DFT results

Calculations on the B<sub>C</sub>–Mg<sub>C</sub> pair in C (Fd-3m) (charge +1, spin 1, about C3v symmetry, nucleus: B with 3 C at 1.53 Å and 1 Mg at 1.87 Å, part of the defect, 3.26 Å from the atom with the most spin) with DD-PBE0 on HSE06 geometries yield an isotropic ¹¹B hyperfine coupling a of -5.54 MHz, an axial ¹¹B hyperfine coupling b (A∥ = a + 2b) of 0.16 MHz, a quadrupole coupling eQVzz/h of ¹¹B of 4.78 MHz and a net spin on the atom (in its Voronoi cell) of -0.002 electrons.